- orthorhombic GeSi<sub>4</sub>Ta<sub>2</sub>W (Pmm2): PBE cell volume per atom 15.7 Å^3/atom
- cubic BiSi<sub>3</sub> (Im-3m): LDA (VWN) density of states within about 0.2 eV of the Fermi energy 0.553 states/eV per atom
- B2NP (P-4m2): r2SCAN+rVV10 m<sub>e</sub>* 0.30 m₀
- tetragonal CaO<sub>6</sub>SrZr<sub>2</sub> (P4/mmm): r2SCAN (remark: doubtful: it includes the strain energy of another functional's geometry) formation energy from the elements -3.52 eV atom⁻¹
- Mn4O3S3 (R32), +3% biaxial strain in the (0001) plane: PBE largest atomic spin magnetic moment 4.025 μB, average of the two in-plane principal stresses (tension taken as positive) 4.234 GPa
- orthorhombic Ca<sub>2</sub>O<sub>6</sub>TiZr (Amm2): SevenNet-l3i5 (machine-learned potential) (remark: doubtful: it relaxed to a cell whose proportions differ from the given one's by over 8%; without LO-TO splitting) maximum zone-center phonon frequency (no LO-TO splitting) 789 cm^-1
- trigonal HfN<sub>6</sub>Ti<sub>2</sub>Zr<sub>3</sub> (P-3m1), uniaxial strain ε = +3% along [11-20]: PBEsol density of states within about 0.4 eV of the Fermi energy 0.348 states/eV per atom, energy relative to the unstrained structure 11.18 meV/atom, longitudinal stress in uniaxial tension (+) or compression (−) 10.85 GPa
- HfZrC2O8 (I-4m2): SevenNet-0 (machine-learned potential) G<sub>VRH</sub> 75.17 GPa, E<sub>VRH</sub> 199.1 GPa, elastic tensor component C<sub>11</sub> 333.6 GPa, elastic tensor component C<sub>12</sub> 33.38 GPa, elastic tensor component C<sub>13</sub> 134.3 GPa, elastic tensor component C<sub>33</sub> 530.5 GPa